DFT results

According to WC, ordered PtSe0.75S0.25 (Pm-3m, #221) (remark: doubtful: it includes the strain energy of another functional's geometry) has an energy of mixing from PtS and PtSe in the Fm-3m structure of 24.98 meV/atom.